Computed values

| Formula | Symmetry | Case | Functional | Shortest distance between the two O atoms [Å] |
|---|---|---|---|---|
| Y6Sc6ON11 | P-1 | close pair | r²SCAN | 3.191 |
| Cs6Na3Ir3O2Cl16 | P-1 | far pair | HSE06 | 5.145 |
| Si35C33O2 | P1 | middle pair | r²SCAN | 4.136 |